Calculated properties

Formula, Space group, System, Theory, Remark, Result
HfPd2Au(110), "P4/mmm, no. 123", 4.8 Å thick layer, TM, doubtful, average DOS within approximately ±0.2 eV of the Fermi level 0.471 states/eV per atom
CrFePt6, "P4/mmm, no. 123", "ruthenium-for-iron substitution (Ru_Fe), 1 in every 4 substituted", DFT-PBEsol, doubtful, average DOS within approximately ±0.4 eV of the Fermi level 1.231 states/eV per atom; spin polarization near EF 13.41 %; total magnetic moment per cell 22.08 μ_B; maximum spin magnetic moment on a single atom 3.216 μ_B
CaAu2GaGe, P4/nmm, -, DFT-PBEsol, -, average DOS within approximately ±0.4 eV of the Fermi level 0.409 states/eV per atom
LaCo, "P63/mmc, no. 194", "iridium-for-cobalt substitution (Ir_Co), 1 in every 16 substituted", DFT-PBEsol, -, substitution energy E_sub -1.02 eV
BaZnAl3, -, "(100)-oriented film, film thickness ~13 Å", optB88-vdW, doubtful, average DOS within approximately ±0.2 eV of the Fermi level 0.461 states/eV per atom
BaCu2Al(10-10), "P63/mmc, no. 194", 3.7 Å thick layer, DFT-r2SCAN, -, surface energy 1.14 J m⁻²
MnPdTe, "R3m, no. 160", -, DFT-HSE06, -, maximum spin magnetic moment on a single atom 4.524 μ_B
Ca2RhPdSn4, Amm2, "neutral Ca-on-Rh antisite, 32-atom cell", MS-PBEl, -, average DOS within approximately ±0.4 eV of the Fermi level 0.399 states/eV per atom
Ba2MgAl2As4, "C2/m, no. 12", -, DFT-PBEsol, -, lowest q = 0 optical phonon frequency ν_opt (minus sign if imaginary) 49.81 cm^-1
A15 Nb3Al, Pm-3n, "Cd substituting for Al, 25% Cd", DFT-r2SCAN, -, average DOS within approximately ±0.4 eV of the Fermi level 1.153 states/eV per atom
Cu2Ag2Al3, "P1, no. 1", -, EAM (force field), -, bulk modulus B 122 GPa
NpAsTe, P4/nmm, "(100) surface, 10.1 Å film", DFT-PBEsol, -, work function 4.04 eV
MgHfFe4, F-43m, "neutral Fe-on-Hf antisite, 24-atom cell, from the pure elements", optB86b-vdW, doubtful: it includes the strain energy of another functional's geometry, E_form 1.90 eV
BeZnS2, -, "(010) film, about 7 Å thick ({110} on the underlying cubic axes), with Te for the outermost S", vdW-DF3-opt2, -, electron affinity (EA) 3.34 eV
Na2SrCoO4(100), "I-4, no. 82", 11.4 Å thick layer, r2SCAN+rVV10, doubtful: it includes the strain energy of another functional's geometry, surface energy 0.92 J m⁻²
CaLaCuSe2Te, "Cmcm, no. 63", "lead-for-copper substitution (Pb_Cu), 1 in every 6 substituted", DFT (LDA), doubtful: it includes the strain energy of another functional's geometry, substitution energy E_sub 2.28 eV
VCr5, Cmmm, "(010) surface, 12.0 Å film", DFT (LDA), -, work function 4.45 eV
Hf5Ru4Co, "P4/mmm, no. 123", -, r2SCAN+rVV10, -, formation energy -0.74 eV per atom
Sc3AlO6, "C2/m, no. 12", "titanium-for-scandium substitution (Ti_Sc) (5-fold site), 1 in every 12 substituted", PET-OMat-S (machine-learned potential), -, substitution energy E_sub 1.48 eV
PbSn2Se2Te, P3m1, "(11-20) surface, 4.3 Å film", DFT-HSE06, -, calculated band gap 1.69 eV
In2GeS, "I-42d, no. 122", -, DFT-r2SCAN, -, formation energy -0.34 eV per atom
Ti6AuAs2(10-10), "P-62m, no. 189", 18.2 Å thick layer, PET-MAD-S 1.6 (machine-learned potential), -, surface energy 1.90 J m⁻²
Pd2B, "Pnnm, no. 58", "aluminum-for-boron substitution (Al_B), 1 in every 8 substituted", r2SCAN+SOC, -, average DOS within approximately ±0.4 eV of the Fermi level 0.260 states/eV per atom
ZrTiCoNiGe2, "Pm, no. 6", -, PET-OMat-S (machine-learned potential), -, bulk modulus B 151 GPa